{"compound": "amorphous Si3N4 with 4.3×10¹⁴ cm⁻² NH2 and 4.3×10¹⁴ cm⁻² NH", "system": "MoF6 adsorbed, lateral cell area: 1.16 nm²", "method": "r2SCAN+rVV10", "remark": "one patch of a glass that a learned potential made; the slab has a lower form", "minimum interatomic distance between Mo of the adsorbed molecule and N of the substrate surface [Å]": 2.32, "minimum interatomic distance between F of the adsorbed molecule and H of the substrate surface [Å]": 2.12, "total Bader charge of the adsorbed molecule [e]": -0.38}